DFT results

## Ba₅Ga₂Sb (space group No. 69), neutral barium-site vacancy (site 1 of 3), 32-atom supercell
r2SCAN results
avg. 1NN radial relaxation around the defect (+ outward, − inward): 0.220 Å
maximum change in position of a host atom: 0.299 Å

## V3O7 (space group Pmmn), neutral O vacancy (site 2 of 3), 40-atom cell
rVV10 results
avg. 1NN radial relaxation around the defect (+ outward, − inward): 0.866 Å
maximum change in position of a host atom: 0.867 Å

## Pb₅SnS₅Se (space group No. 6), neutral lead-site vacancy (site 5 of 5), 24-atom supercell
r2SCAN results
avg. 1NN radial relaxation around the defect (+ outward, − inward): 0.057 Å
maximum change in position of a host atom: 0.183 Å

## Pt₅Cu₆Zn (space group No. 71), neutral copper-on-platinum antisite defect (site 2 of 3), 36-atom supercell
r2SCAN results
avg. 1NN radial relaxation around the defect (+ outward, − inward): -0.031 Å
maximum change in position of a host atom: 0.067 Å

## Al6As5Sb (space group R3), neutral Sb-on-As antisite (site 3 of 3), 48-atom cell
r2SCAN results
avg. 1NN radial relaxation around the defect (+ outward, − inward): 0.145 Å
maximum change in position of a host atom: 0.152 Å

## ThOI₂ (space group No. 160), neutral oxygen-site vacancy, 28-atom supercell
r²SCAN+D3(BJ) results
avg. 1NN radial relaxation around the defect (+ outward, − inward): 0.148 Å
maximum change in position of a host atom: 0.148 Å

## Fr₂NaTlCl₆ (space group No. 225), neutral sodium-on-thallium antisite defect, 40-atom supercell
r2SCAN results
remark: doubtful: the cell's symmetry or starting geometry may have kept it from a lower structure
avg. 1NN radial relaxation around the defect (+ outward, − inward): 0.097 Å
maximum change in position of a host atom: 0.097 Å

## SrHf₃N₄ (space group No. 194), neutral nitrogen-site vacancy (3-fold site), 48-atom supercell
r2SCAN results
avg. 1NN radial relaxation around the defect (+ outward, − inward): 0.099 Å
maximum change in position of a host atom: 0.100 Å